DFT results

Zr3Ge3N8 [R3] was studied in DFT (LDA) (remark: doubtful: it includes the strain energy of another functional's geometry), where its energy of formation equals -1.1 eV per atom.